Simulation summary

We ran PET-OMat-S (machine-learned potential) on Cd2Zn2HgSTe4 (No. 1) (ordered P1 structure with 56% unlike-atom pairs) and found that its Hill-averaged shear modulus GH is 17.33 GPa, its Young's modulus (Voigt–Reuss–Hill average) is 45.43 GPa, its highest Gamma-point phonon wavenumber of the calculated cell is 261.0 cm^-1, its E − E(C2 ordering) is 3.552 meV per atom, its νH is 0.311 and its longitudinal wave velocity of the polycrystalline aggregate is 3.291 km s⁻¹.

We ran MACE-MPA-0 (machine-learned potential) on Co3NP (Cmcm) and found that its Hill-averaged shear modulus GH is 41.19 GPa, its Young's modulus (Voigt–Reuss–Hill average) is 111.0 GPa, its νH is 0.348, its longitudinal wave velocity of the polycrystalline aggregate is 4.773 km s⁻¹, its aggregate shear-wave velocity VS is 2.307 km s⁻¹ and its Debye temperature ΘD from the average sound velocity is 364.3 K.